DFT results

Crystal & Space group & Case & Method & Atomic volume [Å³ per atom] \\
\hline
Mg2Zn3O5 & I-4m2 & -3% biaxial strain in the (001) plane & DFT-PBEsol & 11.7 \\
RbLiCd3O4 & Cm & +1% uniaxial strain along [010] & DFT-PBEsol & 15.3 \\
AlSiCN & P3m1 & ε_biax = -3% in the (11-20) plane & PBEsol+D3(BJ) & 9.9 \\
Au5Ag & P2/m & - & PET-MAD-S 1.6 (machine-learned potential) & 17.7 \\